RuBe4 in I4/m, (120) surface; r²SCAN; surface energy 2.2 J m-2
TiSnO4 in Cmmm, no spin; r²SCAN; calculated band gap 2.2 eV